PBEsol predicts that Mg₂Sr₃BaAsP₃ (Cm, monoclinic) has an E_form of -1.04 eV/atom.